Computed values

crystal	space group	system	method	band gap (+) or band overlap (−) of the band structure used, in HSE06 with SOC [eV]
Cu₂ZnTiS₄	#82	temperature: 300, bands: hse06, doping: 19	r2SCAN's bands fitted to HSE06's (with spin-orbit coupling)	1.79
K₄CdGa₁₂Sb₆P₄	#217	temperature: 300, bands: hse06, doping: 19	r2SCAN's bands fitted to HSE06's (with spin-orbit coupling)	1.06
La5Ge3N	P63/mcm	temperature: 300, bands: hse06, doping: 20	r2SCAN's bands fitted to HSE06's (with spin-orbit coupling)	-0.05
YAs	#187	-	r2SCAN's bands fitted to HSE06's (with spin-orbit coupling)	0.03